DFT results

Compound  Space group  System  Functional  Electron affinity (EA) [eV]
CuCo₄GaS₈  F4̄3m, No. 216  (100) slab, half a layer of Cu termination above 2 S, from the bulk band edges  hybrid DFT (HSE06)  4.28